tetragonal LaYNb2O8 (I-4) by SevenNet-0 (machine-learned potential) (remark: doubtful: the cell and its end members may not have kept one structure) -> ΔE_mix vs. I41/a YNbO4 and I41/a LaNbO4 10.95 meV per atom